DFT results

| Formula | Case | Method | Remark | Result |
|---|---|---|---|---|
| a-InGaZnO<sub>4</sub> (cooling rate 3 K/ps) | Ga atom (bonded to 4 O; 3.91 Å from the defect) at an O vacancy holding two H (charge +2; as one H on metal and a hydroxyl; the missing O was bonded to 2 In and 1 Ga; nearest metals Ga at 1.9 Å, In at 2.0 Å, In at 2.3 Å, Ga at 3.3 Å and Zn at 3.6 Å) | LAK on r²SCAN geometries | such values missed their lab check; a learned potential made the glass | C_Q (e²qQ/h) of ⁷¹Ga -17.6 MHz |
| amorphous Ga2O3 | Ga atom (bonded to 5 O at 1.83 to 2.11 Å), defect-free, quenched sample 2 | r2SCAN meta-GGA | such values missed their lab check; a learned potential made the glass | C_Q (e²qQ/h) of ⁷¹Ga 13.4 MHz; electric field gradient asymmetry parameter 0.83 |